Q: What does LC-ωPBE-D3(BJ)/SMD//B3LYP-D4 give for the aqueous reaction H6F2O4Si4 (SMILES F[Si]1(F)O[SiH2]O[SiH2]O[SiH2]O1) + H2O → SiF2(OH)(OSiH2OSiH2OSiH2OH) (undissociated species, c = 1 mol/L, pure H2O as implicit solvent only) (remark: checked against only a few measurements)?
A: The ΔG of reaction (25 °C) is 27.9 kJ mol⁻¹.

Q: What does r²SCAN+rVV10 give for the reaction In(NH3)* + NH3(g) → In(NH3)2* at a top In atom (originally bonded to 3 O and 3 F) on fluorinated (111) surface of cubic bixbyite In2O3, 3.4 F atoms/nm² (periodic surface cell, 1.78 nm² in area) (remark: not checked against measurements; a state may be metastable)?
A: The ΔE_uptake of the ligand is 1.21 eV.